r²SCAN+U gives PbNi2HfO6 (space group R3) a volume of 11.6 Å3/atom.